Simulation summary

Crystal & Symmetry & System & Functional & Remark & Ionisation energy [eV] \\
\hline
Cd2SPo & I-42d, no. 122 & (110) face, 4.4 Å thick layer & PBEsol & - & 5.4 \\
CaO2 & - & (001) film, about 14 Å thick, with Mg for the outermost Ca & PBEsol & - & 5.0 \\
CaY2Se4 & Imma, no. 74 & (110) face, 5.8 Å thick layer & LDA & - & 5.6 \\
Ga2AlAsTe3 & Cm, no. 8 & (010) face, 8.2 Å thick layer & r²SCAN & - & 5.5 \\
wurtzite MgS & P63mc & (11-20) surface, 18.1 Å film & r²SCAN & - & 6.8 \\
MgHg4Te5 & R3m, no. 160 & (010) face, 4.6 Å thick layer & AM05 & - & 5.2 \\
Ba2CoN2 & I4/mmm & (001) surface, 6.3 Å film & HSE06 & - & 1.7 \\
Ba2MgB2S6 & C2/m, no. 12 & (100) face, 14.9 Å thick layer & MGGAC & - & 4.7 \\
AcTlSe2 & R-3m & (11-20) surface, 13.5 Å film & HSE06 & - & 4.5 \\
PbZrF6 & Cmme & (110) surface, 15.6 Å film & vdW-DF3-opt1 & - & 8.7 \\
Ga3BN3P & P3m1, no. 156 & (11-20) face, 7.9 Å thick layer & WC & - & 5.0 \\
In4AlN5 & I-4m2, no. 119 & (100) face, 5.1 Å thick layer & PBEsol & doubtful: the cells may differ in a second way, such as a distortion that only some of them made, so their differences needn't come from the stated change & 5.1 \\
Mg2CdHgTe4 & P3m1, no. 156 & (11-20) face, 4.6 Å thick layer & HISS & - & 6.3 \\
Zn2SnGeAs4 & I-4 & (100) surface, 14.4 Å film & r2SCAN+D3(BJ) & - & 5.2 \\
Sc2Te3 & R-3, no. 148 & (10-10) face, 8.1 Å thick layer & vdW-DF-cx & - & 5.1 \\
GaTaO4 & C2/m, no. 12 & (001) face, 12.8 Å thick layer & r²SCAN & - & 7.2 \\